{"formula": "Ge3Si13", "sg": "P1", "case": "C on Ge's site, site 1a at 0 0 0, in the growth that favours it most", "xc": "r2SCAN with HSE06 band edges", "formation energy with the Fermi level at midgap [eV]": 2.16}